Computed values

α-aluminium oxide, germanium-hafnium pair (Ge_{Al}–Hf_{Al}), charge -1, spin 1/2, about C3 symmetry, nucleus: Ge with 3 O at 2.01 Å, part of the defect and with the most spin / HSE06 / CQ(⁷³Ge) 145 MHz / EFG asymmetry (Vxx − Vyy)/Vzz 0.00 / N↑ − N↓ in the atom's Voronoi cell 0.448 electrons / s-orbital spin population in the atom's PAW sphere 0.054 electrons / net p-electron spin within the atom's projector augmented-wave sphere 0.263 electrons / d-projected spin magnetization within the atom's PAW sphere 0.004 electrons